compound	space group	case	functional	result
C$_{2}$H$_{4}$N$_{2}$Se$_{2}$	P2$_{1}$/c	-	DD-r2SCANH	theoretical band gap 3.59 eV
MnReB8	P2/m	on the lattice of MnFeB8	PBEsol	density of states within about 0.2 eV of the Fermi level 0.197 states/eV per atom; spin polarisation near the Fermi level -26.94 %; shear modulus (Hill average) 270.7 GPa; Young's modulus (Hill average) 664.5 GPa; largest spin moment on one atom 0.446 μB; Poisson's ratio (Hill average) 0.227
ordered YTe$_{0.5}$S$_{0.5}$	R3m	-	PBEsol	volume 24.0 Å³ per atom
copper chromium selenide (CuCr$_{5}$Se$_{8}$)	F-43m	-	HSE06	theoretical band gap 0.00 eV